At the r2SCAN+rVV10 level, NaBiZnCl6 (space group P-31c) shows a mean Bader atomic volume of sodium of 9.4 Å³, a mean Bader atomic volume of bismuth of 20.3 Å³, a mean Bader atomic volume of zinc of 10.3 Å³ and a mean Bader atomic volume of chlorine of 31.0 Å³. At the r²SCAN level, Ca2AgGaN (space group P21/m) shows a mean Bader atomic volume of calcium of 14.6 Å³, a mean Bader atomic volume of silver of 32.9 Å³, a mean Bader atomic volume of gallium of 18.2 Å³ and a mean Bader atomic volume of nitrogen of 18.1 Å³. At the r2SCAN+U level, Sr2InNpO6 (space group P21/c, no. 14) shows a mean Bader atomic volume of strontium of 16.7 Å³, a mean Bader atomic volume of indium of 11.6 Å³, a mean Bader atomic volume of neptunium of 14.7 Å³ and a mean Bader atomic volume of oxygen of 14.4 Å³. At the r2SCAN+rVV10 level, C13H14FIN2 (space group P-1) shows a mean Bader atomic volume of carbon of 10.3 Å³, a mean Bader atomic volume of hydrogen of 6.5 Å³, a mean Bader atomic volume of nitrogen of 13.0 Å³, a mean Bader atomic volume of iodine of 42.1 Å³ and a mean Bader atomic volume of fluorine of 17.1 Å³. At the r2SCAN+rVV10 level, CoS (space group C2/m) shows a mean Bader atomic volume of cobalt of 11.2 Å³ and a mean Bader atomic volume of sulfur of 21.9 Å³. At the r²SCAN level, Zn7Al (space group I4/mmm) shows a mean Bader atomic volume of zinc of 14.9 Å³ and a mean Bader atomic volume of aluminum of 12.6 Å³. At the r²SCAN level, monoclinic tridymite (SiO2) (space group Cc, no. 9) shows a mean Bader atomic volume of silicon of 2.7 Å³ and a mean Bader atomic volume of oxygen of 18.9 Å³. According to r²SCAN, TaPt12Al3 (space group P4/mmm, no. 123) has a mean Bader atomic volume of tantalum of 11.4 Å³, a mean Bader atomic volume of platinum of 17.7 Å³ and a mean Bader atomic volume of aluminum of 5.4 Å³. According to r²SCAN, Sc2Au (space group P-62m, no. 189) has a mean Bader atomic volume of scandium of 12.9 Å³ and a mean Bader atomic volume of gold of 39.0 Å³. According to r²SCAN, Mo3Al2GeSi3 (space group C2, no. 5) has a mean Bader atomic volume of molybdenum of 17.4 Å³, a mean Bader atomic volume of aluminum of 6.4 Å³, a mean Bader atomic volume of germanium of 14.5 Å³ and a mean Bader atomic volume of silicon of 16.0 Å³. At the r²SCAN level, Hf10Ga6C (space group P-31m) shows a mean Bader atomic volume of hafnium of 16.1 Å³, a mean Bader atomic volume of gallium of 22.9 Å³ and a mean Bader atomic volume of carbon of 14.4 Å³. At the r²SCAN level, SrZnIn (space group Pnma, no. 62) shows a mean Bader atomic volume of strontium of 20.8 Å³, a mean Bader atomic volume of zinc of 25.3 Å³ and a mean Bader atomic volume of indium of 33.4 Å³.